When HgAc$_{2}$S$_{4}$ (C2/m) is calculated with r²SCAN+rVV10, the main component V$_{zz}$ of the EFG tensor at Hg is -69.3 ×10²¹ V/m², the asymmetry parameter of the electric field gradient at Hg is 0.00, the size of the Hg NMR quadrupolar coupling C$_{Q}$ is 649 MHz and the position of the highest-frequency peak in the mercury NQR spectrum is 324 MHz.
When Al$_{4}$RhFe$_{2}$ (P2/m) is calculated with r²SCAN + SOC, the MAE density is 0.12 MJ/m³ and the anisotropy energy E$_{ani}$ is 0.038 meV per magnetic atom.
When spinel Sn3N4 (Fd-3m) is calculated with MS2, the elastic stiffness c33 is 270 GPa, the elastic stiffness c44 is 131 GPa and the elastic stiffness c66 is 131 GPa.
We ran r²SCAN with HSE06 band edges on O on N's site in Cu3N (Pm-3m) (in equilibrium with the phases into which the crystal would decompose) and found that its formation energy at the VBM for charge state +1 is 0.23 eV.
When Zn2InGaO5 (P63/mmc) is calculated with r²SCAN + SOC, the undoped thermopower at 900 K with ∇T along a is -790 μV/K.
We ran r²SCAN+rVV10 on 1T-tantalum disulfide and found that its T$_{vis}$ of a 10 nm film is 51 %.
We ran r²SCAN with HSE06 band edges on Mg replacing Cu (MgCu) in chalcopyrite CuBS$_{2}$ and found that its ε(+1/−1) − E$_{v}$ is 2.55 eV and its E$_{c}$ − ε(+1/−1) is 0.22 eV.
We ran r²SCAN with HSE06 band edges on Mg replacing Y (MgY) in double perovskite YSr$_{2}$SbO$_{6}$ (at the allowed chemical potentials that minimize its formation energy) and found that its formation energy at the VBM for charge state +2 is -0.46 eV.
When antisite Hf on the Ba sublattice (HfBa) in TiHfBa$_{2}$O$_{6}$ (P4mm) (at the allowed chemical potentials that minimize its formation energy) is calculated with r²SCAN with HSE06 band edges (remark: further charges may be stable), the formation energy at the VBM for charge state +1 is -0.46 eV.
When Be$_{3}$Ir on an amorphous SiO$_{2}$ substrate is calculated with DFT (r2SCAN) (remark: a learned potential made the glass), the unrelaxed W$_{sep}$ is 2.002 J m⁻².
We ran r²SCAN+U on NbV3O8 (Cm) and found that its one-dimensional r.m.s. amplitude of vibration of niobium atoms at 0 K is 0.031 Å, its one-dimensional r.m.s. amplitude of vibration of vanadium atoms at 0 K is 0.038 Å and its one-dimensional r.m.s. amplitude of vibration of oxygen atoms at 0 K is 0.057 Å.
When NpK$_{2}$SbTe$_{4}$ (P2/m) is calculated with r²SCAN+rVV10, the distance to the convex hull is 10 meV/atom.
We ran DFT (r2SCAN) on In$_{2}$ZnPt$_{2}$ (Immm) and found that its T$_{vis}$ of a 10 nm film is 38 %.
We ran r²SCAN+rVV10 with HSE06 band edges on a bilayer with BiBrTe on top of MoSi$_{2}$N$_{4}$ and found that its conduction-band offset (BiBrTe minus MoSi$_{2}$N$_{4}$) is -1.009 eV.
We ran r²SCAN + SOC on TaMn$_{2}$Ge (I4/mmm) and found that its MAE density is 1.21 MJ/m³ and its anisotropy energy E$_{ani}$ is 0.23 meV per magnetic atom.
When RbPtS$_{2}$O$_{8}$ (P-1) is calculated with DFT (r2SCAN), the heat capacity C$_{v}$ at 50 K is 56 J/(mol K), the heat capacity C$_{v}$ at 100 K is 101 J/(mol K), the heat capacity C$_{v}$ at 200 K is 161 J/(mol K), the heat capacity C$_{v}$ at 298 K is 200 J/(mol K), the heat capacity C$_{v}$ at 600 K is 259 J/(mol K) and the heat capacity C$_{v}$ at 1000 K is 282 J/(mol K).